crystal & case & method & remark & result \\
\hline
initially clean amorphous Al$_2$O$_3$ with 9.9 O atoms per nm² each replaced by 2 F & reaction O(surface) + F2(g) → 2 F(surface) + 1/2 O2(g), surface unit cell of 1.11 nm² & r2SCAN+rVV10 & not checked against measurements; a rebuilt layer, which a real surface needn't reach; one patch of a glass that a learned potential made; the slab may be too thin & mean reaction energy (from zero up to this coverage) -5.03 eV \\
second intermediate in the aqueous cleavage of the Si-O bond of Si(OH)F2-OSiH3 (a cluster model of SiO2) by water & 3 further explicit waters, in pure water, associative path; at this point: adduct & B3LYP-D4/C-PCM & - & Si-O distance (bond to the leaving group) 1.659 Å \\
m-HfO$_2$ ($\bar{1}$11) slab in vacuum (P21/c, 6 cation layers) & bare, doped with 1 N for O and 1 F for O per 44 Å² cell, dopants in the outermost cation layer & r2SCAN+rVV10 & not checked against measurements & shortest distance from N to F 4.08 Å; mean change in the bond vectors far from the dopants 0.00 Å \\
one Cr atom on free-standing graphene with a single C vacancy under 6% biaxial tensile strain & transition-state structure for through-plane migration across the sheet & r2SCAN+rVV10 & - & distance from the sheet's mid-plane 0.00 Å; Bader charge of Cr 1.21 e; Hirshfeld moment of Cr 2.62 μB; net spin moment 2 μB; shortest Cr-C distance 1.83 Å; deformation energy of the sheet 0.33 eV \\
the reaction MoO2Br2* → MoO2Br* + Br* on Mo(110) precovered with 14.3 Zn per nm² & 1.12 nm² cell & harmonic transition-state theory on r2SCAN+rVV10//rev-vdW-DF2 & the same calculation in rev-vdW-DF2 missed its lab check on clean surfaces' barriers; the barrier may be far too high, as the path may not begin at the reactant's lowest pose; DFT didn't follow the whole path; may be too fast, as any rise to the separated fragments isn't counted & log10 of the forward rate constant in s⁻¹ (200 °C) 7.7; log10 of the forward rate constant in s⁻¹ (300 °C) 8.6; log10 of the forward rate constant in s⁻¹ (400 °C) 9.2; log10 of the reaction probability per collision from the gas (300 °C) 0.0 \\
W(110) (clean surface) & reaction HfCp(NMe2)3 → C11H22HfN3* + H* (by C-H scission; HfCp(NMe2)3 = (cyclopentadienyl)tris(dimethylamido)hafnium) at a full inhibitor layer of butanethiol (bound by BuSH → C4H9* + S* + ½ H2; 2.7 per nm²), 1.48 nm² surface unit cell & r2SCAN+rVV10 & an unconfirmed saddle; the inhibitors move aside, over an unknown barrier & Bader charge of the reacting W atom at the transition state 0.32 e; Bader charge of the reacting C atom at the transition state -0.34 e; Bader charge of the reacting H atom at the transition state -0.13 e \\
amorphous InGaZnO4 of low density (5.24 g/cm³) & O atom (neighbours Zn at 1.94 Å (which has 4 O), Zn at 2.05 Å (4 O), In at 2.11 Å (4 O), In at 2.41 Å (6 O)), defect-free, quenched sample 4, 1 eV broadening, energy scale calibrated to ZnO's measured peak & LAK with a full core hole on r2SCAN geometries & not checked against measurements; a learned potential made the glass & peak cross-section of the O K-edge absorption (1st of 3 peaks) 0.99 Mb; peak cross-section of the O K-edge absorption (2nd of 3 peaks) 1.11 Mb; peak cross-section of the O K-edge absorption (3rd of 3 peaks) 0.38 Mb \\
baddeleyite (ZrO$_2$) & Fe$_{Zr}$ center, charge +1, spin 5/2, about C1 symmetry, nucleus: O with 1 Fe at 1.80 Å and 2 Zr at 2.17 to 2.21 Å, 1.8 Å from the atom with the most spin & HSE & - & principal ¹⁷O hyperfine value (smallest in size) 1.69 MHz; principal ¹⁷O hyperfine value (middle in size) -5.77 MHz; principal ¹⁷O hyperfine value (largest in size) -14.2 MHz; core-polarization part of the isotropic ¹⁷O hyperfine coupling 3.38 MHz \\
perovskite phase of SrSnO$_3$ & coherently strained (110) film, biaxial ε$_∥$ = 0%, P$\bar{1}$ symmetry, referred to pseudocubic axes with b ≥ a & DFT-LDA & the same calculation in PBEsol on the r2SCAN+rVV10 structure missed its lab check; functionals give different space groups & optical permittivity along a 4.35; optical permittivity along b 4.37; optical permittivity along c 4.37 \\
solid Zr(C13H14)Br2 (C13H14 has SMILES CC(C)(c1ccc[cH-]1)c1ccc[cH-]1) & P21/m molecular crystal with 2 formula units in the primitive unit cell & r2SCAN-D4//rev-vdW-DF2 & the same calculation in rev-vdW-DF2 missed its lab check on differences between like compounds & static sublimation energy (no vibrations) 107.0 kJ/mol; sublimation enthalpy at 298 K 103.0 kJ/mol; D4 dispersion part of the static sublimation energy 58.7 kJ/mol \\
dimerized (100) surface of Si$_{0.5}$Ge$_{0.5}$ with (2×1) periodicity and one hydrogen atom adsorbed on each dimer atom & O atom (in O2; bonded to O, and to Si of the surface) of reacted O3 (split into O (on Si) and O2 (on Ge and Si)), θ = 0.82 nm⁻² & r2SCAN ΔSCF on r2SCAN+rVV10 geometries & not checked against measurements; one random arrangement of the alloy; other products may be lower; less sure, as electrons probably drifted into a level that the hole pulls down & core-level O 1s binding-energy shift (relative to O bonded to 2 O in gaseous O3) -10.30 eV; final-state (screening) part of the O 1s shift (relative to O bonded to 2 O in gaseous O3) -3.54 eV \\
monoanion [CrO$_3$Cl]⁻ in water solution & tetrahedral, spin multiplicity 1 & ωB97M-V/SMD//B3LYP-D4 with no outer waters & - & Wiberg bond order from Cr to Cl 0.63; Wiberg bond order from Cr to oxo 1.60 \\